First-principles data

KLaS2 (P63/mmc) was studied in r2SCAN+rVV10, where its formation energy from the elements equals -2.2 eV atom⁻¹.
Within r2SCAN meta-GGA, NiSn2Y2 (C2/m, no. 12) is found to have a formation energy from the elements of -0.7 eV atom⁻¹.
Li2PbThCl8 (P-1) was studied in r2SCAN+rVV10, where its formation energy from the elements equals -2.1 eV atom⁻¹.
Within r2SCAN+rVV10, Br8MgTl6 (Fm-3m, no. 225) is found to have a formation energy from the elements of -1.1 eV atom⁻¹.